[HSE06] LaCaNi4In2 (P-6m2): mean atomic volume = 19.8 Å³ per atom
[GFN1-xTB (tight binding)] Ga4P2AsSb (I-4, No. 82): mean atomic volume = 24.2 Å³ per atom
[HISS] Cr3Pd2 (Fmmm, No. 69): mean atomic volume = 12.7 Å³ per atom
[r²SCAN] BeCdSSe (Pmc2_1, No. 26): mean atomic volume = 20.8 Å³ per atom